* the gas-phase dissociative electron attachment e⁻ + TaCl2(OMe) → TaCl2 + OCH3⁻: B2GP-PLYP-D3(BJ)//ωB97X-D3(BJ) (remark: not checked against measurements; a ground state's spin is unsure) 0 K thermochemical threshold energy 3.68 eV
* the gas-phase dissociative electron attachment e⁻ + Te(NCO)2 → Te(NCO) + NCO⁻: ωB97M-V//ωB97X-D3(BJ) (remark: not checked against measurements) 0 K thermochemical threshold energy -1.03 eV
* gas-phase dissociative electron attachment e⁻ + Se(OH)(OiPr) → Se(OH) + OiPr⁻: PBE0-D3(BJ)//ωB97X-D3(BJ) (remark: not checked against measurements) 0 K thermochemical threshold energy 0.76 eV
* gas-phase dissociative electron attachment e⁻ + AlMe2(CF3) → AlMe2⁻ + CF3: B2GP-PLYP-D3(BJ)//ωB97X-D3(BJ) (remark: not checked against measurements) 0 K thermochemical threshold energy 2.68 eV
* gas-phase dissociative ionization e⁻ + SeMeBr → SeBr + CH3⁺ + 2 e⁻: PBE0-D3(BJ)//ωB97X-D3(BJ) (remark: not checked against measurements) 0 K thermochemical threshold energy 12.52 eV
* gas-phase DI process e⁻ + CF3CH=CHCF3 → 2e⁻ + CF3CHCHCF2⁺ + F, parent molecule: (E)-1,1,1,4,4,4-hexafluoro-2-butene: r2SCAN-D4//ωB97X-D3(BJ) 0 K thermochemical threshold energy 12.87 eV
* the gas-phase dissociative electron attachment e⁻ + AsCl2(NHMe) → AsCl(NHMe) + Cl⁻: CCSD(T)//ωB97X-D3(BJ) (remark: not checked against measurements) 0 K thermochemical threshold energy -0.20 eV
* gas-phase dissociative electron attachment e⁻ + GeH2Et → GeHEt + H⁻: ωB97M-V//ωB97X-D3(BJ) (remark: not checked against measurements) 0 K thermochemical threshold energy 1.55 eV
* gas-phase SiH3⁺ formation via e⁻ + SnH(SiH3) → SnH + SiH3⁺ + 2e⁻: PBE0-D3(BJ)//ωB97X-D3(BJ) (remark: not checked against measurements) 0 K thermochemical threshold energy 10.39 eV
* electron-attachment-induced fragmentation of vapor-phase YOF into YO⁻ and neutral F: B2GP-PLYP-D3(BJ)//ωB97X-D3(BJ) (remark: not checked against measurements) 0 K thermochemical threshold energy 4.60 eV
* gas-phase dissociative ionization e⁻ + AlMeEt → AlEt + CH3⁺ + 2 e⁻: PBE0-D3(BJ)//ωB97X-D3(BJ) (remark: not checked against measurements) 0 K thermochemical threshold energy 12.01 eV
* the gas-phase dissociative electron attachment e⁻ + GeMeI3 → GeI3 + CH3⁻: ωB97M-V//ωB97X-D3(BJ) (remark: not checked against measurements) 0 K thermochemical threshold energy 2.93 eV
* electron-attachment-induced fragmentation of vapor-phase SiHF2Br into SiHFBr⁻ and neutral F: ωB97M-V//ωB97X-D3(BJ) (remark: not checked against measurements) 0 K thermochemical threshold energy 4.47 eV
* gas-phase negative ion formation via e⁻ + MoF4Cl2 → MoF3Cl2 + F⁻: PBE0-D3(BJ)//ωB97X-D3(BJ) (remark: not checked against measurements) 0 K thermochemical threshold energy -0.09 eV
* gas-phase negative ion formation via e⁻ + MoH2F → MoH2 + F⁻: r2SCAN-D4//ωB97X-D3(BJ) (remark: not checked against measurements) 0 K thermochemical threshold energy 1.96 eV
* the gas-phase dissociative ionization e⁻ + NHCl2 → NHCl⁺ + Cl + 2 e⁻: ωB97M-V//ωB97X-D3(BJ) (remark: not checked against measurements; a ground state's spin is unsure) 0 K thermochemical threshold energy 12.47 eV
* electron-induced heterolysis TaCl4(O2CH) → TaCl4⁺ + O2CH⁻ in the gas phase: B2GP-PLYP-D3(BJ)//ωB97X-D3(BJ) (remark: not checked against measurements) 0 K thermochemical threshold energy 7.93 eV
* the gas-phase ion-pair formation e⁻ + TaCl4(dmp) → TaCl3(dmp)⁺ + Cl⁻ + e⁻, dmp: 3-dimethylaminopropyl: B2GP-PLYP-D3(BJ)//ωB97X-D3(BJ) (remark: not checked against measurements) 0 K thermochemical threshold energy 6.34 eV
* gas-phase ion-pair formation e⁻ + Si(OMe)3(StBu) → Si(OMe)2(StBu)⁺ + OCH3⁻ + e⁻: ωB97M-V//ωB97X-D3(BJ) (remark: not checked against measurements) 0 K thermochemical threshold energy 9.40 eV
* gas-phase dissociative ionization e⁻ + LaCl2(OMe) → LaCl(OMe) + Cl⁺ + 2 e⁻: r2SCAN-D4//ωB97X-D3(BJ) (remark: not checked against measurements) 0 K thermochemical threshold energy 18.30 eV
* gas-phase ion-pair formation e⁻ + NbMe4 → NbMe3⁺ + CH3⁻ + e⁻: r2SCAN-D4//ωB97X-D3(BJ) (remark: not checked against measurements) 0 K thermochemical threshold energy 9.13 eV
* gas-phase dissociative electron attachment e⁻ + MoOCl(OMe) → MoO(OMe) + Cl⁻: B2GP-PLYP-D3(BJ)//ωB97X-D3(BJ) (remark: not checked against measurements) 0 K thermochemical threshold energy 0.84 eV
* the gas-phase dissociative electron attachment e⁻ + W(SiMe3)F5 → W(SiMe3)F4⁻ + F: ωB97M-V//ωB97X-D3(BJ) (remark: not checked against measurements) 0 K thermochemical threshold energy 1.98 eV
* the gas-phase ion-pair formation e⁻ + GaH2(NH2) → GaH(NH2)⁺ + H⁻ + e⁻: B2GP-PLYP-D3(BJ)//ωB97X-D3(BJ) (remark: not checked against measurements) 0 K thermochemical threshold energy 9.66 eV
* the gas-phase dissociative electron attachment e⁻ + VOCl3 → VOCl2⁻ + Cl: CCSD(T)//ωB97X-D3(BJ) (remark: not checked against measurements; some of this molecule's thresholds have a large triples correction) 0 K thermochemical threshold energy 0.76 eV
* the gas-phase dissociative ionization e⁻ + Si(vinyl)F3 → SiF3 + C2H3⁺ + 2 e⁻: ωB97M-V//ωB97X-D3(BJ) (remark: not checked against measurements) 0 K thermochemical threshold energy 13.15 eV
* gas-phase dissociative ionization e⁻ + SiMeI2 → SiMeI + I⁺ + 2 e⁻: r2SCAN-D4//ωB97X-D3(BJ) (remark: not checked against measurements) 0 K thermochemical threshold energy 12.62 eV
* the gas-phase dissociative ionization e⁻ + GeH2(GeH3) → GeH2⁺ (as loosely held pieces) + GeH3 + 2 e⁻: PBE0-D3(BJ)//ωB97X-D3(BJ) (remark: not checked against measurements) 0 K thermochemical threshold energy 10.82 eV
* gas-phase dissociative electron attachment e⁻ + GaMe2(SiMe3) → GaMe(SiMe3)⁻ + CH3: r2SCAN-D4//ωB97X-D3(BJ) (remark: not checked against measurements) 0 K thermochemical threshold energy 1.88 eV
* electron-attachment-induced fragmentation of vapor-phase CHFCl into CFCl⁻ and neutral H: B2GP-PLYP-D3(BJ)//ωB97X-D3(BJ) (remark: not checked against measurements) 0 K thermochemical threshold energy 2.18 eV
* the gas-phase dissociative electron attachment e⁻ + AlEtCl → AlEt + Cl⁻: ωB97M-V//ωB97X-D3(BJ) (remark: not checked against measurements) 0 K thermochemical threshold energy -0.01 eV
* gas-phase dissociative electron attachment e⁻ + In(dmae) → In⁻ + dmae, dmae: 2-dimethylaminoethoxo: ωB97M-V//ωB97X-D3(BJ) (remark: not checked against measurements; an atom's spin-orbit lowering may be too small) 0 K thermochemical threshold energy 3.55 eV